Compound & Functional & Remark & Rate per path of hopping on the terrace (25 °C) [s⁻¹] & Rate per path of hopping on the terrace (100 °C) [s⁻¹] & Rate per path of hopping on the terrace (250 °C) [s⁻¹] & Rate per path of hopping on the terrace (400 °C) [s⁻¹] \\
\hline
single Ru atom adsorbed at an A-type, square-microfaceted step of Ag(111) & transition-state theory on PBEsol with r²SCAN+rVV10's prefactor & the same calculation in r2SCAN+rVV10 missed its lab check on barriers; the adatom is metastable, as it's lower once it enters or rearranges the surface; only a scale, as the barrier is under 3 kT & 8.3e+10 & 1.4e+11 & 2.5e+11 & 3.4e+11 \\
a single Cu adatom at a close-packed step of Cu(100) & transition-state theory on r²SCAN+rVV10 & this method missed its lab check on barriers & 130 & 16000 & 4.1e+06 & 8.6e+07 \\
Rh/Rh(111), single adatom at a B-type step with alternating Rh and In edge atoms & transition-state theory on r²SCAN+rVV10 with PBEsol's prefactor & this method missed its lab check on barriers; the adatom is metastable, as it's lower once it enters or rearranges the surface; the slab's magnetism may be an artefact; the added element's arrangement is assumed & 9.4e+08 & 4.4e+09 & 2.6e+10 & 7e+10 \\
stepped Mo(110) surface with a single Cu adatom at a close-packed step & transition-state theory on RPBE with r²SCAN+rVV10's prefactor & the same calculation in r2SCAN+rVV10 missed its lab check on barriers & 4.2e+08 & 2e+09 & 1.2e+10 & 3.2e+10 \\
homoepitaxial Ru adatom at the A step of Ru(0001) (square microfacet, Ag in every third edge site) & transition-state theory on r²SCAN+rVV10 with PBEsol's prefactor & this method missed its lab check on barriers; the adatom is metastable, as it's lower once it enters or rearranges the surface; the program warned about an electronic state; the slab's magnetism may be an artefact; the added element's arrangement is assumed & 1.0 & 330 & 240000 & 9.4e+06 \\
Al/Al(111), single adatom at a B-type step with alternating Al and In edge atoms & transition-state theory on PBEsol with r²SCAN+rVV10's prefactor & the same calculation in r2SCAN+rVV10 missed its lab check on barriers; the adatom is metastable, as it's lower once it enters or rearranges the surface; the added element's arrangement is assumed; only a scale, as the barrier is under 3 kT & 1.8e+11 & 3e+11 & 5.7e+11 & 8.1e+11 \\